r2SCAN+rVV10 run on ML SnTe (structure type: SnS), at -1% biaxial strain, uniform polarization reversal at fixed lattice, s is the path length over all atoms (remark: not checked against measurements) finished: metal off-centering along the armchair direction at s = 0.04 Å = 0.13 Å, metal off-centering along the armchair direction at s = 0.08 Å = 0.10 Å, metal off-centering along the armchair direction at s = 0.12 Å = 0.07 Å, metal off-centering along the armchair direction at s = 0.16 Å = 0.03 Å, metal off-centering along the armchair direction at s = 0.2 Å = 0.00 Å